According to DFT-r2SCAN, tetragonal O$_4$Rb$_3$Rh in #139 has a formation energy per atom of -1.17 eV atom⁻¹.
At the DFT-r2SCAN level, tetragonal Br$_5$Cs$_2$Mn in #123 shows a cell volume per atom of 38.7 A^3/atom.